When PtTiGe2 (Pmc21) is calculated with r2SCAN, the computed VBM–CBM gap is 0.00 eV.
We ran r2SCAN on the (0001) surface of TiCo3 (R-3m) (12.3 Å film) (remark: doubtful) and found that its computed VBM–CBM gap is 0.00 eV.
When Al3Fe (P42/mnm) is calculated with HSE06, the computed VBM–CBM gap is 0.72 eV.
When the (100) surface of Cs2SbOF5 (I4mm) (12.6 Å film) is calculated with PBEsol, the computed VBM–CBM gap is 3.09 eV.